Calculated properties

A-site-ordered spinel Cr4FeLiO8 was studied in r²SCAN+U, where its NN Fe–O separation equals 1.91 Å, its NN Cr–O separation equals 1.95 Å and its NN Li–O separation equals 1.97 Å.